Simulation summary

VMnO4 (space group Cmmm, #65)
functional: r²SCAN
V/N: 9.6 Å3/atom

ScLuO3 (space group R-3c)
functional: SevenNet-l3i5+D3(BJ) (machine-learned potential)
arithmetic mean of the Voigt and Reuss shear moduli: 40.73 GPa
polycrystalline Young's modulus (Hill): 111.2 GPa
elastic modulus C11: 253.3 GPa
elastic modulus C12: 207.1 GPa
elastic modulus C13: 72.43 GPa
elastic modulus C33: 147.8 GPa

Al4N2AsSb (space group Pmm2), +2% biaxial strain in the (100) plane
functional: LDA
computed energy band gap: 0.00 eV

ordered InSe0.5S0.5 (space group P-6m2, #187), -1% biaxial strain in the (0001) plane
functional: r²SCAN+D3(BJ)
(0001) out-of-plane strain: 0.685 %

PdPtCaGe2 (space group I-4m2, #119)
functional: r²SCAN
B0: 101 GPa

Cd2Sr3O5 (space group Immm, #71)
functional: MACE-MPA-0 (machine-learned potential)
V/N: 16.7 Å3/atom

Mg4HgPbSe4Te2 (space group Cm), +3% biaxial strain in the (010) plane
functional: DD-RSH-CAM
computed energy band gap: 1.88 eV

B5N4Sb (space group Imm2, #44)
functional: PET-MAD-S 1.6 (machine-learned potential)
remark: without LO-TO splitting
top zone-centre optical mode: 1080 cm-1

InAu4Ba2Si3 (space group P-4m2, #115)
functional: PET-OMat-S (machine-learned potential)
lowest ω_opt(Γ) (< 0 if imaginary): 37.60 cm-1

Ru3V5 (space group P4/mmm, #123), +1.5% biaxial strain in the (001) plane
functional: rev-vdW-DF2
DOS within ~0.2 eV of EF: 1.136 states/eV per atom

V2ZnO4 (space group R3m, #160), spins ferromagnetic
functional: PBEsol
heat of formation: -2.04 eV/atom

C12H12Cl4AuN2 (space group P-1, #2), at 2 GPa
functional: r²SCAN+D3(BJ)
maximum first-shell C–neighbour separation r_max: 1.440 Å
change in cell volume: -8.863 %

NaMgBiI6 (space group P312)
functional: r²SCAN
remark: doubtful
me*: 0.91 m_e

body-centered cubic silver phosphate, +0.8% uniaxial strain along [001]
functional: PBEsol
onset of the high-absorption region (α ≥ 10/μm): 3.620 eV
reflectance R at λ = 589 nm: 15.44 %
refractive index at 589 nm: 2.276
k at 589 nm: 0.186
refractive index at 193 nm: 1.812
k at 193 nm: 0.981
experiment: unstrained Ag3PO4 (cubic H2_1, P-43n): refractive index = 1.975 (at 589 nm)

SnHfCd2Cu4S8 (space group Amm2, #38), -1.6% uniaxial strain along [100]
functional: r²SCAN
strain energy Es: 1.303 meV/atom
uniaxial stress σ (positive in tension): -1.150 GPa

LuBaTe2F (space group P4/mmm, #123)
functional: HSE06
computed energy band gap: 1.61 eV